According to r2SCAN+rVV10, CaBa3Te2S3 in P6_3/m has a ΔEf of -2.06 eV/atom.
According to r2SCAN+D4, La2GeI2 in R-3m has a ΔEf of -1.51 eV/atom.